First-principles data

SnWMoS6, neutral S vacancy (next to 1 Mo and 2 Sn) in a sheet, 27-atom cell by hybrid DFT (HSE06) (remark: doubtful: the moment doesn't fit the electron count, so bands are partly filled on this k-mesh) => calculated E_gap (HOMO-LUMO) 0.000 eV, total magnetization of the cell 1.5 μ_B, largest atomic spin magnetic moment 1.070 μ_B
Ac2 Fe1 N3 in Immm, titanium on the iron site, on 1 of 6 sublattice sites by r2SCAN+rVV10 (remark: doubtful: the moment doesn't fit the electron count, so bands are partly filled on this k-mesh) => calculated E_gap (HOMO-LUMO) 0.000 eV
ordered WS0.5Te1.5 in P-3m1, tantalum on the tungsten site (next to 6 Te), on 1 of 12 sublattice sites by B3PW91 => calculated E_gap (HOMO-LUMO) 0.000 eV
zinc-blende indium antimonide in F-43m, aluminum on the indium site, on 1 of 16 sublattice sites by TPSS => calculated E_gap (HOMO-LUMO) 0.000 eV
Cd4HgS4Se in P1, Bi substituting for S (site 4 of 4), 1 in 12 by r2SCAN+D3(BJ) => calculated E_gap (HOMO-LUMO) 0.134 eV
MoO3-II in P21/m, In substituting for Mo, 1 in 8 by rVV10 => calculated E_gap (HOMO-LUMO) 0.430 eV
laitakarite (Bi4Se3) in R-3m, gold on the bismuth site (3-fold site), on 1 of 16 sublattice sites by HSEsol => calculated E_gap (HOMO-LUMO) 0.000 eV
ordered Sn0.375Ge0.625Se0.25Te0.75 in Cm, neutral vacancy on the selenium sublattice (next to 3 Ge and 3 Sn), cell size N_atoms = 48 by rev-vdW-DF2 => calculated E_gap (HOMO-LUMO) 0.044 eV
anatase titanium dioxide in I41/amd, phosphorus on the oxygen site, on 1 of 20 sublattice sites by DFT (PBEsol) => calculated E_gap (HOMO-LUMO) 0.513 eV
O7 Sr1 V3 in Pmmn, gold on the vanadium site (10-fold site), with 8.33% gold by DSH => calculated E_gap (HOMO-LUMO) 2.684 eV, total magnetization of the cell 8 μ_B, largest atomic spin magnetic moment 0.834 μ_B
Ca4ZnSn2 in R-3m, Si substituting for Sn, 1 in 8 by hybrid DFT (HSE06) => calculated E_gap (HOMO-LUMO) 0.000 eV
Ga1 In5 P5 Sb1 in Pmm2, silicon on the phosphorus site (site 3 of 5), on 1 of 20 sublattice sites by DFT (PBEsol) => calculated E_gap (HOMO-LUMO) 0.000 eV
Sn1 Te8 Ti4 in R-3m, neutral interstitial nitrogen atom, cell size N_atoms = 26 by HISS (remark: doubtful: the moment doesn't fit the electron count, so bands are partly filled on this k-mesh) => calculated E_gap (HOMO-LUMO) 0.000 eV, total magnetization of the cell 3.5 μ_B, largest atomic spin magnetic moment 0.966 μ_B
Cu1 Sb1 Se3 Sn1 in P21/m, neutral tin self-interstitial, cell size N_atoms = 24 by DFT (r2SCAN) => calculated E_gap (HOMO-LUMO) 0.000 eV, calculated largest eigenvalue gap in the neighborhood of the Fermi level 0.202 eV
Ac4 Mg2 N1 Ni2 O11 in Pm, near configuration by CAM-B3LYP => calculated E_gap (HOMO-LUMO) 4.569 eV, total magnetization of the cell 2 μ_B, largest atomic spin magnetic moment 0.848 μ_B
ordered In0.25Ga0.75Se0.75S0.25, iron on the gallium site (next to 1 In, 1 S and 2 Se) in a sheet, on 1 of 12 sublattice sites by HISS => calculated E_gap (HOMO-LUMO) 1.626 eV, total magnetization of the cell 3 μ_B, largest atomic spin magnetic moment 3.437 μ_B
O4 Ti1 V1 in P21/m, bromine on the oxygen site (site 4 of 4), on 1 of 16 sublattice sites by HISS => calculated E_gap (HOMO-LUMO) 3.373 eV, total magnetization of the cell 5 μ_B, largest atomic spin magnetic moment 1.574 μ_B
Cd1 Cu2 S2 Se2 Sn1 in Fmm2, gallium on the tin site, on 1 of 4 sublattice sites by hybrid DFT (HSE06) => calculated E_gap (HOMO-LUMO) 0.000 eV
SnGe10Si in P3m1, neutral Ge vacancy (site 9 of 10), 48-atom cell by hybrid DFT (HSE06) (remark: doubtful: the moment doesn't fit the electron count, so bands are partly filled on this k-mesh) => calculated E_gap (HOMO-LUMO) 0.000 eV, total magnetization of the cell 1 μ_B, largest atomic spin magnetic moment 0.203 μ_B
Bi1 La1 Te1 in Pnma, neutral vacancy on the bismuth sublattice, cell size N_atoms = 24 by DFT (PBEsol) => calculated E_gap (HOMO-LUMO) 0.000 eV
In5AlN5As in P3m1 by hybrid DFT (HSE06) => calculated E_gap (HOMO-LUMO) 0.000 eV
Sc3GaN4 in Pmmm, Si substituting for N (site 4 of 5), 12.5% Si by DFT (PBEsol) => calculated E_gap (HOMO-LUMO) 0.000 eV
Al3 As1 Ga4 Sb6 in P1, neutral antisite arsenic on the aluminum sublattice (site 1 of 3), cell size N_atoms = 42 by hybrid DFT (HSE06) => calculated E_gap (HOMO-LUMO) 0.000 eV
24R-silicon carbide in R3m, tungsten on the silicon site (site 4 of 8), with 12.5% tungsten by DFT (r2SCAN) => calculated E_gap (HOMO-LUMO) 0.000 eV
In6 N1 P5 in P3m1, neutral antisite nitrogen on the indium sublattice (site 1 of 6), cell size N_atoms = 36 by DFT (LDA) => calculated E_gap (HOMO-LUMO) 0.000 eV
Ag2 F1 H2 I1 O1 in P21, sulfur on the fluorine site, on 1 of 4 sublattice sites by GW (G0W0@r2SCAN) => calculated E_gap (HOMO-LUMO) 1.255 eV
Fe1 O5 P1 Zn1 in P-1, antimony on the phosphorus site, on 1 of 4 sublattice sites by mTASK => calculated E_gap (HOMO-LUMO) 2.323 eV
As4 In7 P1 Sb2 in R3m, neutral antisite arsenic on the indium sublattice (site 3 of 7), cell size N_atoms = 42 by DFT (PBEsol) (remark: doubtful: it relaxed to a cell whose proportions differ from the given one's by over 8%) => calculated E_gap (HOMO-LUMO) 0.000 eV
In5Al2P4Sb3 in Cm, neutral Sb vacancy (next to 4 In), 42-atom cell by r2SCAN+SOC => calculated E_gap (HOMO-LUMO) 0.000 eV
LiNbO2 in P63/mmc, Co substituting for Nb, 12.5% Co by DFT (r2SCAN) => calculated E_gap (HOMO-LUMO) 0.193 eV
Cl5 Cs2 Ir1 O1 in Cmcm, neutral chlorine self-interstitial, cell size N_atoms = 36 by hybrid DFT (HSE06) => calculated E_gap (HOMO-LUMO) 1.911 eV, total magnetization of the cell 7 μ_B, largest atomic spin magnetic moment 0.883 μ_B
ordered Ga0.4Al0.6P0.6Sb0.4 in Imm2, neutral antisite gallium on the phosphorus sublattice (next to 4 Al), cell size N_atoms = 30 by DFT (r2SCAN) => calculated E_gap (HOMO-LUMO) 0.000 eV